Simulation summary

## NbWSn2Te8 (Pmm2, #25)
r2SCAN+rVV10 results
V/N: 29.2 Å³/atom